Computed values

When hydrogen at the Σ5 (001) twist grain boundary in face-centered cubic iridium (most stable interstitial segregation site, A = 0.74 nm² per solute atom) is calculated with r2SCAN (remark: this method missed its lab check), the segregation energy relative to an interstitial site in bulk Ir (negative = favorable segregation) is -0.73 eV. When N at the Ir(111)/α-quartz SiO2(0001) coincidence interface with O-terminated SiO2 (solute substitution for Ir at a distance of 1.0 Å from the interface plane, one solute per 0.83 nm², 13:4 surface-cell coincidence, 13.9° rotation, strain on SiO2 -0.4% and -0.4%) is calculated with r2SCAN (remark: not checked against measurements; an idealized interface, with no sites tried inside the SiO2; the partner has distorted; the solute relaxes over 1 Å off that site), the segregation energy relative to an interstitial site in bulk Ir (negative = favorable segregation) is -1.15 eV. We ran RPBE on boron segregated at the Ir(111)∥Ti(0001) coincidence interface (1.02 nm² of interface per solute atom, supercell with 16:13 surface cells, rotation angle 13.9°, in-plane strains in Ti of 2.7% and 2.7%) (remark: not checked against measurements; an idealized interface, with no sites tried inside the Ti; the interface's composition is only metastable) and found that its E_seg at the most stable segregation site, relative to an interstitial site in bulk Ir (negative if bound) is -1.19 eV. When C segregant at the coincidence interface between Ir(111) and β-Si3N4(0001) (one solute per 1.60 nm² of interface, lattice-matched at 25:3 surface cells with a 30° twist, mismatch strain of 3.2% and 3.2% taken up by Si3N4) is calculated with r2SCAN (remark: not checked against measurements; an idealized interface, with no sites tried inside the Si3N4), the E_seg at the most stable segregation site, relative to an interstitial site in bulk Ir (negative if bound) is -2.72 eV. We ran r2SCAN on N at the coincidence interface of Ir(111) with N-terminated TiN(111) (one solute atom per 1.02 nm², matched at 16:13 surface cells, rotated by 13.9°, TiN strained by 0.8% and 0.8%) (remark: not checked against measurements; an idealized interface, with no sites tried inside the TiN) and found that its E_seg at the most stable segregation site, relative to an interstitial site in bulk Ir (negative if bound) is -1.59 eV. We ran r2SCAN on C at the Ir(111)/3C-SiC(111) coincidence interface with Si-terminated SiC (lowest-energy interstitial site, 1 solute per 0.77 nm², 4:3 surface-cell coincidence, twist 30°, SiC strain 1.9% and 1.9%) (remark: not checked against measurements; an idealized interface, with no sites tried inside the SiC) and found that its segregation energy relative to an interstitial site in bulk Ir (negative = favorable segregation) is -0.90 eV. When N at the coincidence interface of Ir(111) with N-terminated WC-type TaN(0001) (one solute atom per 1.02 nm², matched at 16:13 surface cells, rotated by 13.9°, TaN strained by 2.7% and 2.7%) is calculated with RPBE (remark: not checked against measurements; an idealized interface, with no sites tried inside the TaN), the E_seg at the most stable segregation site, relative to an interstitial site in bulk Ir (negative if bound) is -1.33 eV. We ran r2SCAN on the Ir(111)/bcc Ta(110) CSL heterointerface containing N (0.77 nm² of interface per solute atom, supercell with 6:5 surface cells, rotation angle 19.5°, in-plane strains in Ta of 0.8% and -1.3%) (remark: not checked against measurements; an idealized interface, with no sites tried inside the Ta) and found that its E_seg at the most stable segregation site, relative to an interstitial site in bulk Ir (negative if bound) is -4.91 eV. We ran RPBE on nitrogen at the coherent Ir(111)//Ru(0001) interphase boundary (0.77 nm² of interface per solute atom, supercell with 1:1 surface cells, rotation angle 0°, in-plane strains in Ru of 0.5% and 0.5%) (remark: not checked against measurements; an idealized interface, with no sites tried inside the Ru) and found that its E_seg at the most stable segregation site, relative to an interstitial site in bulk Ir (negative if bound) is -0.71 eV. When N at the coincidence interface of Ir(111) with N-terminated wurtzite AlN(000-1) (one solute atom per 0.77 nm², matched at 4:3 surface cells, rotated by 30°, AlN strained by 1% and 1%) is calculated with r2SCAN (remark: not checked against measurements; an idealized interface, with no sites tried inside the AlN), the E_seg at the most stable segregation site, relative to an interstitial site in bulk Ir (negative if bound) is -1.74 eV. We ran RPBE+D4 on C at the Ir(111)/bilayer graphene coincidence interface (solute density one per 0.83 nm², 13:16 coincidence cell, 13.9° rotation, graphene strained by -0.5% and -0.5%) (remark: not checked against measurements; an idealized interface, with no sites tried inside the graphene) and found that its E_seg at the most stable segregation site, relative to an interstitial site in bulk Ir (negative if bound) is -2.21 eV.